Crystal	Space group	Case	Functional	Result
monoclinic ZrO2	P21/c	Ir at the Zr position, charge -3, atom: Zr with 7 O at 2.09 to 2.29 Å and 1 Ir at 2.68 Å, 2.7 Å from the defect	DFT-r2SCAN	ground-state q_Bader(Zr) 2.54 e; change in Zr Bader charge relative to the perfect crystal -0.12 e
HfZrO4	Pc	Ga on Hf's site next to a vacancy of O, polar orthorhombic phase, Hf and Zr in alternate (001) planes, charge -3, on the O site with 2 Hf at 2.04 to 2.14 Å and 1 Zr at 2.17 Å	DFT-r2SCAN	Zr Bader charge (one atom, 3.9 Å from the defect center) 2.64 e; Hf Bader charge (one atom, 4.0 Å from the defect center) 2.65 e